Crystal, Symmetry, System, Functional, Remark, net magnetization [μ_B/atom]
B2 CoSi, -, ferromagnetic order, MN15-L, -, 0.40
MgVSe2, C2/m, -, LDA+U, -, 0.00
MnK2S2, "Ibam, orthorhombic", -, r2SCAN, -, 1.00
NiNa2S2, "Ibam, orthorhombic", -, rMS-RPBEl, not the ground state, 0.38
paramontroseite VO2, "Pnma, orthorhombic", (010)-plane biaxial strain: -2.4%, vdW-DF-C09, -, 0.33
ZnMnAgAsTe4, "I-4, tetragonal", -, BEEF-vdW, -, 0.62
UTlF6, "R-3, rhombohedral", -, LDA+U, -, 0.12
MnCs2Cl5Br, "I4mm, tetragonal", ↑↑↓ spin order, HSE06, -, 0.11
Ni3Mg5O8, "R-3m, rhombohedral", parallel spin alignment, PBEsol, -, 0.38
In4Cu3Co, "P4/mmm, tetragonal", -, r2SCAN, -, 0.11
Co2Ru5, "C2/m, monoclinic", parallel spin alignment, HSE06, -, 0.62
CrFeSr2Se6, "Fm-3m, cubic", P = 2 GPa, PBEsol, -, 0.59
CoNi4Al5, P3m1, at 4 GPa, r2SCAN, -, 0.20
Ni2Co, "C2/m, monoclinic", -1% [010] uniaxial strain, r2SCAN, -, 1.07
Cu2Ni2Co3, "C2/m, monoclinic", -, HSE03, -, 1.09
AgNi, "Pmma, orthorhombic", antiferromagnetic order between adjacent (010) planes, LDA, -, 0.00
PtCoBr6, "C2/m, monoclinic", antiferromagnetic order between adjacent (010) planes, B1WC, -, 0.00
MnPb4Se2Te3, "I4mm, tetragonal", "+2.4% biaxial strain parallel to (001), zero out-of-plane strain", PBEsol, not the ground state, 0.50
FeCaCl5, "C2/c, monoclinic", -, r2SCAN, not the ground state, 0.71
LiMgFeO3, Imm2, -0.75% uniaxial strain along [001], PBEsol, doubtful: it relaxed to a cell whose proportions differ from the given one's by over 8%, 0.00
CoFe7, "Fm-3m, cubic", -, PBEsol, doubtful, 0.38
Mn3MoTe8, "R-3m, rhombohedral", -, rev-vdW-DF2, -, 0.73
NiFe3Zr2, "R-3m, rhombohedral", -, PBEsol, not the ground state, 0.42
Ru2CuNi2Co2, "Pm, monoclinic", -, PBEsol, -, 0.31